Calculated properties

Formula & System & Theory & Remark & avg. bond length (stretching bonds) [Å] & Cartesian force constant of the bonded pair projected onto the bond axis [eV/Å²] & Proportion of the band due to the named motion [%] \\
\hline
(101)-oriented alpha-cristobalite SiO₂ with 4.9 Q3 Si-OH surface sites per nm² & band of the antisymmetric Si-O stretch of O bonded to La and two Si (one mode per cell) at the reacting site after the step La-O-H* + HfCl4 → La-O-HfCl3* + HCl (earlier: LaCp3 binds at O-H and loses Cp as CpH, then H2O replaces the grafted group's Cp with OH, releasing CpH (twice)), supercell cross-section 1.6 nm² & r2SCAN+rVV10 & the product may have lower forms & 1.637 & 22.5 & 50 \\